DFT results

compound	system	theory	remark	¹¹⁵In quadrupolar coupling constant C_Q [MHz]	η (EFG)
reduced-density amorphous InGaZnO4 (ρ = 4.75 g cm⁻³)	In atom (bonded to 5 O; to 6 O without the defect; 3.07 Å from the defect) at an O vacancy (charge 0; the missing O was bonded to 2 In and 1 Ga; nearest metals In at 1.5 Å, Ga at 1.9 Å, Zn at 3.0 Å, In at 3.1 Å and Ga at 3.4 Å)	r2SCAN	such values missed their lab check, which had only other elements; a learned potential made the glass; includes a lasting rearrangement of the glass	254	0.23